Calculated properties

Within LAK on r2SCAN geometries, a Zn atom (neighbours O at 1.90, 1.97 and 2.03 Å; H at 1.65 Å; nearest metal Ga at 2.97 Å; 1.65 Å from the defect) at an O vacancy holding two H (charge +2; as one H on metal and a hydroxyl; the missing O was bonded to 3 In and 1 Zn; nearest metals Zn at 1.7 Å, In at 2.2 Å, In at 2.3 Å, In at 2.5 Å and Zn at 3.0 Å) in amorphous InGaZnO4 (remark: such values missed their lab check; a learned potential made the glass) is found to have a quadrupole coupling C_Q of ⁶⁷Zn of -20.6 MHz and a field-gradient asymmetry η of 0.60.